DFT results

Compound; Case; Functional; Remark; log10(R_Cu(111)/R_SiOCH) for uptake at 150 °C; log10(R_Cu(111)/R_SiOCH) for uptake at 250 °C; log10(R_Cu(111)/R_SiOCH) for uptake at 350 °C
bare Cu(111) surface versus a methylated amorphous SiO₂ surface used to model SiOCH, with 2.8 Si-CH₃ and 1.4 OH per nm²; "initial uptake of RuO4 after the inhibitor benzenethiol (100 Pa; a layer with a one-molecule gap in each cell wherever it stays), precursor at 10 Pa"; transition-state theory on r²SCAN+rVV10 (no better than guessing on published processes); "this method missed its lab check on sticking probabilities; first steps on ideal surfaces, not a film's selectivity; one patch of a glass that a learned potential made; the slab may have a lower form; this approach missed its lab check on selectivity; uptake on Cu(111) is rough; uptake on SiOCH may be too low"; 11.2; 9.1; 7.8